Relaxed structures from a DFT study of Cu on In's site in In3AlAs4 (P-43m)

They can include metastable forms and reference structures, such as a clean host or a free molecule. Learned potentials proposed many of the starting structures, and made any amorphous part.

A periodic cell (Al6As24CuIn17, charge +2, net moment 2 μB), relaxed in HSE06 with forces of up to 0.11 eV/Å left:
48
Lattice="-5.9727 -5.9727 5.9727 -5.9727 5.9727 5.9727 -5.9727 0 -11.9455" pbc="T T T"
In -8.867 0.05 -8.991
As -7.22 1.531 -7.475
In -9.027 -2.991 -5.964
Al -11.88 0.012 -5.987
Al -5.95 0.001 -5.958
In -8.882 2.987 -5.985
As -7.44 -1.427 -4.562
As -10.48 1.447 -4.551
As -10.705 -4.438 -4.464
As -13.141 -1.521 -4.458
As -4.566 1.454 -4.515
Cu -11.935 -3 -2.984
In -5.985 -2.987 -3.005
In -14.868 -0.057 -2.99
In -9.017 -0.055 -2.982
In -2.986 0.002 -2.989
In -11.94 2.986 -2.988
In -6.002 2.991 -2.941
As -10.749 -1.52 -1.509
As -16.451 -1.425 -1.408
As -4.549 -1.426 -1.441
As -7.444 1.387 -1.427
As -13.402 1.451 -1.424
As -10.52 4.531 -1.409
In -9.016 -3.002 -0.036
Al -12.007 0.016 0.017
Al -5.969 -0.002 -0.001
Al -0.02 -0.001 -0.013
In -8.939 2.975 0.019
As -7.429 -1.436 1.396
As -10.515 1.417 1.422
As -4.529 1.438 1.434
As -7.391 4.543 1.445
As -13.41 -1.389 1.481
In -5.935 -2.987 2.94
In -8.956 -0.01 2.985
In -15.019 0.053 3.016
In -5.952 2.986 3.004
As -7.376 -4.519 4.517
As -4.505 -1.395 4.496
As -13.385 1.44 4.539
As -10.489 -1.429 4.576
As -7.391 1.414 4.551
In -8.974 2.971 5.947
In -8.904 -3.001 6.002
Al -11.95 -0.002 5.979
As -10.469 1.386 7.397
As -7.395 4.528 7.383

A periodic cell (Al6As24CuIn17, charge +4), relaxed in HSE06:
48
Lattice="-5.9727 -5.9727 5.9727 -5.9727 5.9727 5.9727 -5.9727 0 -11.9455" pbc="T T T"
In -8.865 0.079 -9.031
As -7.24 1.552 -7.455
As -10.506 4.536 -7.369
In -9.016 -2.984 -5.991
Al -11.853 -0.02 -6.005
Al -5.934 0.016 -5.957
In -8.895 2.999 -5.95
As -7.436 -1.427 -4.573
As -10.755 -4.404 -4.508
As -13.119 -1.577 -4.491
As -10.498 1.423 -4.53
As -4.584 1.493 -4.511
Cu -11.916 -2.99 -2.962
In -5.966 -2.965 -2.994
In -14.882 -0.09 -2.966
In -8.972 -0.058 -2.98
In -3.004 0 -3.006
In -11.946 2.982 -2.99
In -6.035 3.015 -2.941
As -10.791 -1.54 -1.459
As -4.531 -1.412 -1.426
As -13.392 1.44 -1.436
As -7.441 1.382 -1.403
As -10.535 4.542 -1.414
In -8.976 -2.976 -0.003
Al -12.014 0.044 0.046
Al -5.943 0.009 0.005
Al -0.067 -0.009 -0.036
In -8.938 2.991 0.018
As -7.397 -1.41 1.411
As -10.515 1.442 1.422
As -4.533 1.461 1.431
As -7.397 4.558 1.443
As -13.448 -1.345 1.489
In -5.912 -3.003 2.934
In -8.961 -0.004 2.971
In -5.975 2.977 2.998
In -15.035 0.107 3.059
As -7.383 -4.496 4.502
As -4.477 -1.383 4.464
As -13.382 1.472 4.549
As -10.506 -1.396 4.567
As -7.379 1.403 4.573
In -8.979 2.958 5.945
In -8.956 -2.998 5.959
Al -11.962 0.013 5.979
As -10.449 1.357 7.392
As -7.393 4.525 7.386

A periodic cell (Al6As24CuIn17, charge +3, net moment 1 μB), relaxed in HSE06 with forces of up to 0.13 eV/Å left:
48
Lattice="-5.9727 -5.9727 5.9727 -5.9727 5.9727 5.9727 -5.9727 0 -11.9455" pbc="T T T"
In -8.866 0.051 -9.017
As -7.222 1.534 -7.483
In -9.026 -2.987 -5.967
Al -11.885 0.004 -5.988
Al -5.919 0.006 -5.966
In -8.883 2.985 -5.984
As -7.431 -1.421 -4.571
As -10.726 -4.445 -4.451
As -13.153 -1.541 -4.453
As -10.493 1.435 -4.539
As -4.562 1.47 -4.517
Cu -11.925 -2.997 -2.987
In -5.975 -2.979 -3.002
In -14.882 -0.062 -2.996
In -8.995 -0.06 -2.984
In -2.982 0.003 -2.992
In -11.947 2.978 -2.976
In -6.012 2.989 -2.944
As -10.791 -1.529 -1.502
As -16.453 -1.434 -1.408
As -4.54 -1.42 -1.442
As -13.414 1.443 -1.42
As -7.444 1.378 -1.416
As -10.515 4.529 -1.417
In -8.992 -2.985 -0.029
Al -12.016 0.021 0.03
Al -5.959 -0.005 -0.001
In -8.929 2.974 0.028
As -7.424 -1.417 1.402
As -10.522 1.424 1.421
As -4.536 1.437 1.433
As -7.387 4.552 1.444
As -13.418 -1.393 1.487
In -5.932 -2.986 2.928
In -8.965 -0.009 2.988
In -15.003 0.061 3.022
In -5.959 2.982 3.003
As -7.363 -4.512 4.519
As -4.502 -1.39 4.499
As -13.383 1.452 4.54
As -10.498 -1.433 4.577
As -7.393 1.41 4.556
In -8.974 2.972 5.943
In -8.917 -3.01 5.993
Al -11.95 0.005 5.975
Al -5.989 5.962 5.951
As -10.467 1.385 7.391
As -7.388 4.52 7.382

A periodic cell (Al6As24CuIn17, charge +1, net moment 1 μB), relaxed in HSE06 with forces of up to 0.13 eV/Å left:
48
Lattice="-5.9727 -5.9727 5.9727 -5.9727 5.9727 5.9727 -5.9727 0 -11.9455" pbc="T T T"
In -8.85 0.063 -8.992
As -7.218 1.552 -7.481
In -9.035 -2.995 -5.972
Al -11.881 0.006 -5.984
Al -5.954 0.019 -5.966
In -8.88 2.98 -5.992
As -7.45 -1.417 -4.569
As -10.733 -4.436 -4.502
As -13.16 -1.531 -4.469
As -10.486 1.453 -4.549
As -4.561 1.454 -4.519
Cu -11.86 -2.995 -2.988
In -5.997 -2.974 -2.999
In -14.843 -0.069 -2.993
In -9.042 -0.065 -2.98
In -2.988 0.006 -2.997
In -11.951 2.995 -2.987
In -6.006 2.996 -2.951
As -10.778 -1.495 -1.486
As -16.443 -1.441 -1.425
As -4.55 -1.426 -1.442
As -7.45 1.388 -1.436
As -13.404 1.454 -1.418
As -10.523 4.545 -1.419
In -9.031 -2.972 -0.04
Al -12 0.034 0.037
Al -5.973 -0.001 -0.004
In -8.948 2.982 0.007
As -7.433 -1.426 1.4
As -10.519 1.437 1.437
As -4.523 1.437 1.424
As -7.393 4.539 1.437
As -13.415 -1.387 1.483
In -5.946 -2.976 2.937
In -8.964 -0.001 2.991
In -15.039 0.069 2.98
In -5.952 2.978 2.992
As -7.377 -4.532 4.504
As -4.498 -1.385 4.487
As -13.408 1.449 4.533
As -10.492 -1.439 4.577
As -7.396 1.412 4.557
In -8.88 -3 5.998
Al -11.952 0.005 5.973
In -8.974 2.976 5.958
As -10.469 1.386 7.407
As -7.39 4.536 7.369
Al -11.94 -0.005 11.903

A periodic cell (Al6As24CuIn17, charge +1, net moment 3 μB), relaxed in DD-RSH-CAM:
48
Lattice="-5.9727 -5.9727 5.9727 -5.9727 5.9727 5.9727 -5.9727 0 -11.9455" pbc="T T T"
In -8.894 0.045 -8.987
As -7.289 1.513 -7.465
In -8.999 -2.987 -5.965
Al -11.9 -0.009 -5.964
Al -5.957 0.02 -5.974
In -8.914 2.988 -5.982
As -7.419 -1.422 -4.563
As -10.639 -4.449 -4.474
As -13.221 -1.524 -4.477
As -10.496 1.437 -4.545
As -4.557 1.448 -4.527
Cu -11.945 -2.995 -2.98
In -14.88 -0.051 -2.99
In -9.001 -0.049 -2.982
In -2.986 0.001 -2.988
In -11.942 2.994 -2.987
In -5.995 2.991 -2.958
As -10.665 -1.517 -1.492
As -16.471 -1.416 -1.406
As -4.545 -1.429 -1.434
As -13.388 1.44 -1.426
As -7.43 1.395 -1.432
As -10.521 4.542 -1.408
In -8.994 -2.994 -0.03
Al -11.986 -0.005 -0.006
Al -5.969 0.003 -0.005
In -8.95 2.976 0.009
As -7.411 -1.433 1.401
As -10.517 1.406 1.415
As -4.541 1.434 1.43
As -7.395 4.543 1.438
As -13.404 -1.393 1.462
In -5.942 -2.987 2.954
In -8.955 -0.014 2.985
In -14.995 0.05 3.013
In -11.946 2.987 2.968
In -5.964 2.988 3.005
As -7.386 -4.524 4.525
As -4.513 -1.398 4.513
As -13.371 1.435 4.544
As -10.503 -1.43 4.569
As -7.389 1.403 4.558
Al -5.99 -5.95 5.976
In -8.922 -2.993 5.998
Al -11.947 0.001 5.979
In -8.962 2.973 5.958
As -10.48 1.392 7.402
As -7.394 4.538 7.381

A periodic cell (Al6As24CuIn17, charge -1, net moment 1 μB), relaxed in DD-RSH-CAM:
48
Lattice="-5.9727 -5.9727 5.9727 -5.9727 5.9727 5.9727 -5.9727 0 -11.9455" pbc="T T T"
In -8.872 0.031 -8.932
As -7.25 1.482 -7.467
As -10.488 -1.412 -7.426
Al -11.93 0 -5.976
Al -6.003 -0.009 -5.966
In -8.876 2.942 -6.012
In -9.026 -3.031 -5.944
As -10.486 1.44 -4.56
As -10.651 -4.488 -4.485
As -13.214 -1.485 -4.499
As -7.441 -1.444 -4.54
As -4.55 1.423 -4.541
Cu -11.942 -2.984 -2.989
In -5.998 -2.989 -2.985
In -14.848 -0.052 -3.031
In -9.028 -0.053 -2.952
In -2.978 0.004 -2.991
In -11.936 2.98 -2.991
In -5.979 2.986 -2.979
As -10.662 -1.483 -1.481
As -16.433 -1.442 -1.441
As -4.543 -1.432 -1.433
As -13.387 1.44 -1.421
As -7.413 1.402 -1.437
As -10.517 4.539 -1.414
In -9.027 -2.954 -0.048
Al -17.871 -0.007 -0.012
Al -11.947 -0.001 -0.002
Al -5.959 0.008 0.007
In -8.951 2.974 -0.001
As -13.387 -1.414 1.447
As -7.406 -1.444 1.405
As -10.519 1.43 1.438
As -4.491 1.424 1.422
As -7.386 4.538 1.426
In -15.002 0.032 2.949
In -5.948 -2.986 2.971
In -8.951 -0.01 2.982
In -5.928 2.983 2.976
As -7.378 -4.551 4.534
As -13.409 1.425 4.542
As -7.381 1.429 4.525
As -10.497 -1.442 4.56
In -8.875 -2.954 6.009
Al -11.945 0.008 5.96
In -8.95 2.974 5.963
As -10.489 1.403 7.401
As -7.384 4.537 7.378

A periodic cell (Al6As24CuIn17, charge -2), relaxed in DD-RSH-CAM with forces of up to 0.18 eV/Å left:
48
Lattice="-5.9727 -5.9727 5.9727 -5.9727 5.9727 5.9727 -5.9727 0 -11.9455" pbc="T T T"
As -7.396 -1.415 -10.519
In -8.889 0.04 -8.884
As -7.246 1.537 -7.521
As -10.505 -1.418 -7.389
Al -6.038 0.027 -6.005
In -8.886 2.911 -6.026
In -9.028 -3.061 -5.923
Al -11.98 -0.035 -5.927
As -7.441 -1.429 -4.552
As -10.504 1.429 -4.553
As -4.548 1.425 -4.561
As -10.666 -4.435 -4.426
As -13.227 -1.537 -4.437
Cu -11.94 -2.973 -2.987
In -6.005 -2.981 -2.995
In -14.854 -0.059 -3.039
In -2.985 0.017 -2.987
In -11.943 2.98 -2.986
In -9.031 -0.059 -2.936
As -10.659 -1.534 -1.535
As -16.444 -1.426 -1.419
As -4.548 -1.428 -1.429
As -13.382 1.428 -1.42
As -7.406 1.416 -1.44
As -10.519 4.56 -1.426
In -9.027 -2.928 -0.061
Al -17.851 0.027 0.034
Al -11.908 -0.035 -0.043
Al -5.964 0.019 0.017
In -8.961 2.986 -0.011
As -13.383 -1.419 1.416
As -7.403 -1.439 1.418
As -10.521 1.431 1.431
As -4.5 1.427 1.438
As -7.395 4.543 1.431
In -14.997 0.04 2.91
In -11.953 -2.98 2.972
In -5.961 -2.981 3.001
In -8.957 0 2.987
In -5.934 2.993 2.996
As -13.414 1.426 4.536
As -7.391 1.431 4.542
As -7.394 -4.549 4.561
As -10.512 -1.437 4.556
In -8.888 -2.928 6.031
Al -11.952 0.019 5.96
In -8.953 2.986 5.981
As -10.508 1.417 7.413

A periodic cell (Al6As24CuIn17, charge +2, net moment 2 μB), relaxed in DD-RSH-CAM:
48
Lattice="-5.9727 -5.9727 5.9727 -5.9727 5.9727 5.9727 -5.9727 0 -11.9455" pbc="T T T"
In -8.865 0.05 -8.994
As -7.238 1.507 -7.445
In -9.027 -2.997 -5.97
Al -11.876 0.017 -5.989
In -8.883 2.983 -5.978
Al -5.955 -0.007 -5.946
As -7.443 -1.434 -4.56
As -10.69 -4.459 -4.493
As -13.148 -1.505 -4.477
As -10.485 1.448 -4.549
As -4.571 1.449 -4.517
Cu -11.938 -3.011 -2.982
In -5.983 -2.987 -2.997
In -14.865 -0.058 -2.993
In -9.019 -0.057 -2.98
In -2.986 0.003 -2.988
In -11.941 2.99 -2.988
In -6.001 2.992 -2.942
As -10.74 -1.501 -1.489
As -16.449 -1.43 -1.411
As -4.55 -1.422 -1.435
As -7.438 1.385 -1.426
As -13.396 1.451 -1.424
As -10.526 4.536 -1.4
In -9.019 -3 -0.032
Al -12.008 0.021 0.019
Al -5.966 0.002 -0.003
In -8.941 2.974 0.014
As -7.421 -1.429 1.392
As -10.52 1.418 1.42
As -4.529 1.436 1.429
As -7.39 4.547 1.44
As -13.41 -1.379 1.481
In -5.934 -2.986 2.939
In -8.955 -0.01 2.984
In -15.023 0.056 3.02
In -5.954 2.985 2.996
As -7.371 -4.523 4.518
As -4.507 -1.388 4.496
As -13.385 1.439 4.545
As -10.495 -1.422 4.579
As -7.386 1.411 4.553
Al -5.987 5.966 5.948
In -8.902 -2.999 5.999
Al -11.953 0.002 5.979
In -8.971 2.969 5.951
As -10.473 1.382 7.395
As -7.389 4.533 7.372

A periodic cell (Al6As24CuIn17, charge +4), relaxed in DD-RSH-CAM:
48
Lattice="-5.9727 -5.9727 5.9727 -5.9727 5.9727 5.9727 -5.9727 0 -11.9455" pbc="T T T"
In -8.858 0.08 -9.024
As -7.24 1.529 -7.439
As -10.505 4.532 -7.366
In -9.025 -2.998 -5.986
Al -11.851 -0.018 -6.007
Al -5.934 0.008 -5.951
In -8.882 2.988 -5.952
As -7.442 -1.425 -4.578
As -10.763 -4.425 -4.526
As -13.114 -1.558 -4.505
As -10.499 1.423 -4.533
As -4.588 1.495 -4.517
Cu -11.914 -2.995 -2.96
In -5.969 -2.963 -2.988
In -14.869 -0.102 -2.975
In -8.981 -0.066 -2.967
In -3.006 0.007 -3.008
In -11.947 2.979 -2.989
In -6.036 3.019 -2.942
As -10.798 -1.513 -1.448
As -4.532 -1.405 -1.423
As -13.395 1.439 -1.433
As -7.432 1.376 -1.401
As -10.536 4.544 -1.411
In -8.989 -2.959 -0.014
Al -5.938 0.01 0.007
Al -0.066 -0.02 -0.042
Al -12.009 0.056 0.05
In -8.932 2.99 0.013
As -7.389 -1.404 1.408
As -10.516 1.45 1.422
As -4.53 1.456 1.428
As -7.394 4.564 1.442
As -13.445 -1.334 1.483
In -5.915 -3.008 2.932
In -8.96 -0.003 2.969
In -15.043 0.113 3.05
In -5.973 2.973 2.993
As -7.381 -4.5 4.509
As -4.481 -1.381 4.464
As -10.511 -1.39 4.571
As -7.376 1.401 4.579
As -13.386 1.471 4.555
In -8.984 2.955 5.949
In -8.945 -2.987 5.967
Al -11.966 0.015 5.977
As -10.455 1.346 7.393
As -7.393 4.523 7.381

A periodic cell (Al6As24CuIn17, charge +3, net moment 1 μB), relaxed in DD-RSH-CAM:
48
Lattice="-5.9727 -5.9727 5.9727 -5.9727 5.9727 5.9727 -5.9727 0 -11.9455" pbc="T T T"
In -8.855 0.054 -9.023
As -7.233 1.506 -7.443
In -9.034 -2.994 -5.97
Al -11.88 0.012 -5.995
Al -5.92 -0.007 -5.954
In -8.88 2.982 -5.974
As -7.435 -1.43 -4.569
As -10.719 -4.465 -4.481
As -13.15 -1.519 -4.482
As -10.498 1.436 -4.537
As -4.566 1.466 -4.517
Cu -11.928 -3.009 -2.987
In -5.973 -2.978 -2.994
In -14.875 -0.065 -3.003
In -9.001 -0.067 -2.98
In -2.978 0.006 -2.99
In -11.946 2.982 -2.973
In -6.017 2.986 -2.945
As -10.799 -1.515 -1.48
As -16.447 -1.442 -1.413
As -4.539 -1.414 -1.435
As -13.413 1.447 -1.421
As -7.439 1.368 -1.412
As -10.517 4.531 -1.407
In -8.997 -2.977 -0.026
Al -12.022 0.031 0.031
Al -5.953 -0.002 0
In -8.93 2.971 0.024
As -7.417 -1.407 1.4
As -10.527 1.424 1.418
As -4.533 1.436 1.429
As -7.386 4.556 1.439
As -13.417 -1.38 1.488
In -5.929 -2.984 2.926
In -8.969 -0.011 2.988
In -15.012 0.068 3.026
In -5.96 2.981 2.996
As -7.354 -4.515 4.522
As -4.499 -1.378 4.497
As -13.386 1.455 4.545
As -10.508 -1.426 4.581
As -7.39 1.408 4.554
In -8.972 2.969 5.946
Al -5.977 5.952 5.94
In -8.913 -3.007 5.991
Al -11.958 0.011 5.975
As -10.472 1.38 7.388
As -7.38 4.522 7.37

A periodic cell (Al6As24CuIn17, charge +3, net moment 1 μB), relaxed in DD-RSH-CAM:
48
Lattice="-5.9727 -5.9727 5.9727 -5.9727 5.9727 5.9727 -5.9727 0 -11.9455" pbc="T T T"
In -8.865 0.052 -9.001
As -10.463 -1.37 -7.444
As -7.242 1.478 -7.437
In -9.056 -3.028 -5.961
Al -11.888 0.028 -6.008
In -8.862 2.956 -5.986
Al -5.968 -0.027 -5.947
As -10.689 -4.498 -4.504
As -13.16 -1.472 -4.519
As -7.442 -1.447 -4.55
As -10.485 1.444 -4.546
As -4.577 1.458 -4.529
Cu -11.914 -2.993 -2.98
In -5.983 -2.995 -2.979
In -14.888 -0.065 -3.007
In -8.998 -0.062 -2.965
In -2.99 0.007 -2.986
In -11.94 2.969 -2.985
In -6.014 2.984 -2.958
As -10.726 -1.469 -1.451
As -16.454 -1.445 -1.422
As -4.54 -1.415 -1.428
As -13.396 1.444 -1.423
As -7.424 1.38 -1.41
As -10.528 4.528 -1.398
In -9.004 -2.964 -0.02
Al -11.995 0.028 0.036
Al -5.943 0.004 0.008
In -8.941 2.961 0.019
As -7.399 -1.414 1.407
As -10.527 1.432 1.435
As -4.508 1.449 1.416
As -7.4 4.565 1.432
As -13.422 -1.369 1.479
In -5.925 -2.99 2.956
In -8.957 -0.016 2.98
In -15.02 0.054 3.023
In -5.958 2.974 2.971
As -7.361 -4.517 4.532
As -7.388 1.427 4.534
As -10.518 -1.406 4.565
As -13.408 1.452 4.553
In -8.917 -2.966 5.982
Al -11.972 0.013 5.967
In -8.966 2.956 5.95
Al -5.979 5.935 5.953
As -10.486 1.381 7.384
As -7.391 4.518 7.378

A periodic cell (Al6As24CuIn17, charge +1, net moment 1 μB), relaxed in DD-RSH-CAM with forces of up to 0.19 eV/Å left:
48
Lattice="-5.9727 -5.9727 5.9727 -5.9727 5.9727 5.9727 -5.9727 0 -11.9455" pbc="T T T"
In -8.851 0.063 -8.99
As -7.22 1.541 -7.474
In -9.038 -3.002 -5.971
Al -11.882 0.007 -5.986
Al -5.956 0.017 -5.964
In -8.879 2.975 -5.992
As -7.45 -1.417 -4.572
As -10.489 1.45 -4.551
As -10.735 -4.441 -4.506
As -13.159 -1.522 -4.477
As -4.563 1.452 -4.524
Cu -11.864 -2.993 -2.985
In -6 -2.974 -2.999
In -14.842 -0.071 -2.997
In -9.042 -0.067 -2.975
In -2.988 0.008 -2.997
In -11.95 2.995 -2.987
In -6.005 2.995 -2.953
As -10.776 -1.485 -1.479
As -16.444 -1.439 -1.422
As -4.553 -1.423 -1.44
As -7.446 1.386 -1.434
As -13.401 1.452 -1.417
As -10.525 4.549 -1.418
In -9.031 -2.969 -0.042
Al -11.999 0.036 0.037
Al -5.973 -0.001 -0.004
In -8.947 2.982 0.005
As -7.429 -1.423 1.398
As -10.522 1.437 1.435
As -4.525 1.434 1.42
As -7.39 4.543 1.435
As -13.412 -1.384 1.48
In -5.945 -2.977 2.938
In -8.965 -0.002 2.992
In -15.04 0.072 2.975
In -5.95 2.978 2.991
As -7.374 -4.535 4.508
As -4.5 -1.383 4.491
As -13.406 1.445 4.537
As -10.496 -1.437 4.58
As -7.393 1.411 4.558
In -8.88 -2.997 6
Al -11.953 0.006 5.972
In -8.975 2.976 5.959
As -10.472 1.383 7.406
As -7.387 4.54 7.365
Al -11.936 -0.006 11.904

A periodic cell (Al6As24CuIn17, charge +1, net moment 1 μB), relaxed in DD-RSH-CAM:
48
Lattice="-5.9727 -5.9727 5.9727 -5.9727 5.9727 5.9727 -5.9727 0 -11.9455" pbc="T T T"
In -8.872 0.037 -8.996
As -7.265 1.471 -7.436
In -9.04 -3.001 -5.954
Al -11.917 0.032 -5.993
Al -5.951 -0.011 -5.956
In -8.883 2.973 -5.996
As -7.445 -1.427 -4.551
As -10.679 -4.498 -4.497
As -13.223 -1.459 -4.515
As -4.554 1.443 -4.527
As -10.498 1.45 -4.548
Cu -11.894 -2.991 -3.013
In -5.997 -2.98 -2.981
In -14.864 -0.037 -3.026
In -9.02 -0.048 -2.971
In -2.976 0.008 -2.99
In -11.948 2.991 -2.974
In -5.995 2.983 -2.962
As -10.732 -1.46 -1.46
As -16.433 -1.441 -1.446
As -4.548 -1.417 -1.438
As -7.436 1.394 -1.425
As -13.418 1.46 -1.418
As -10.509 4.539 -1.414
In -9.02 -2.962 -0.039
Al -12.004 0.041 0.028
Al -5.967 0.001 -0.003
In -8.951 2.975 0.015
As -7.427 -1.415 1.401
As -10.534 1.437 1.439
As -4.521 1.433 1.415
As -7.391 4.548 1.431
As -13.397 -1.402 1.475
In -5.951 -2.969 2.942
In -15.009 0.047 2.969
In -8.971 -0.003 2.99
In -5.945 2.986 2.979
As -7.36 -4.535 4.524
As -4.517 -1.381 4.516
As -13.409 1.441 4.541
As -7.397 1.436 4.528
As -10.504 -1.435 4.576
In -8.882 -2.991 5.998
Al -11.956 0.014 5.972
In -8.968 2.979 5.955
As -10.493 1.412 7.396
As -7.379 4.536 7.365
Al -11.909 -0.02 11.906

A periodic cell (Al6As24CuIn17, net moment 2 μB), relaxed in DD-RSH-CAM with forces of up to 0.22 eV/Å left:
48
Lattice="-5.9727 -5.9727 5.9727 -5.9727 5.9727 5.9727 -5.9727 0 -11.9455" pbc="T T T"
In -8.883 0.038 -8.952
As -7.277 1.499 -7.478
As -10.485 -1.399 -7.418
Al -11.911 -0.002 -5.961
Al -6.005 0.008 -5.981
In -8.893 2.946 -6.01
In -9.027 -3.023 -5.949
As -10.653 -4.495 -4.491
As -13.258 -1.484 -4.501
As -7.441 -1.431 -4.54
As -10.488 1.444 -4.54
As -4.565 1.436 -4.549
Cu -11.884 -2.996 -2.971
In -5.999 -2.978 -2.989
In -14.869 -0.043 -3.013
In -2.99 0.008 -2.994
In -11.943 2.986 -2.981
In -5.996 2.981 -2.976
In -9.013 -0.05 -2.94
As -10.686 -1.465 -1.472
As -16.446 -1.441 -1.431
As -4.545 -1.432 -1.43
As -13.394 1.448 -1.415
As -7.418 1.405 -1.426
As -10.526 4.552 -1.415
In -9.009 -2.949 -0.037
Al -17.883 -0.013 -0.013
Al -11.962 0.015 0.011
Al -5.961 0.007 0.004
In -8.957 2.979 0.007
As -7.409 -1.419 1.413
As -10.526 1.434 1.447
As -4.514 1.425 1.426
As -7.396 4.55 1.431
As -13.39 -1.41 1.453
In -5.953 -2.979 2.966
In -14.993 0.037 2.962
In -8.963 -0.005 2.995
In -5.948 2.984 2.982
As -7.374 -4.55 4.531
As -13.406 1.435 4.543
As -7.385 1.419 4.548
As -10.51 -1.441 4.571
In -8.895 -2.985 6
Al -11.954 0.015 5.97
In -8.956 2.972 5.97
As -10.495 1.407 7.408
As -7.392 4.535 7.378
